First-principles data

Ga₃ZnAu₄Sr₂ (space group P4̄m2) | DFT (r2SCAN) | volume 21 Å³ per atom
Ag2PbHgBr6 (space group R3) | r2SCAN+rVV10 | electron mass (in the ab plane) 1.4 m_e | electron mass (along c) 1.2 m_e
Ba2Ni5Sn4 (space group C2/m) | DFT (r2SCAN) | states at Fermi level with spin-orbit coupling 0.61 per eV per atom
GaScGe₂ (space group I4/mmm) | DFT (r2SCAN) | mean Bader basin volume (Sc) 11.3 Å³ | mean Bader basin volume (Ga) 18.0 Å³ | mean Bader basin volume (Ge) 20.6 Å³